Computed values

DFT (r2SCAN) predicts that NiAgB<sub>2</sub>Cl<sub>8</sub> [P-3m1, #164] has a spin polarisation near the Fermi level of -100 % and a largest spin moment on one atom of 0.945 μB.
DFT (r2SCAN) predicts that FeNi<sub>4</sub>In<sub>5</sub> [P4/mmm, #123] (remark: doubtful) has a spin polarisation near the Fermi level of -24.52 %.
DFT (r2SCAN) gives Y<sub>2</sub>Co<sub>5</sub>P<sub>2</sub> [P4/mmm, #123] a spin polarisation near the Fermi level of 11.07 % and a largest spin moment on one atom of 1.395 μB.
DFT (PBEsol) predicts that Co<sub>5</sub>Al<sub>4</sub>Si [P4/mmm, #123] (remark: doubtful) has a spin polarisation near the Fermi level of 25.65 %.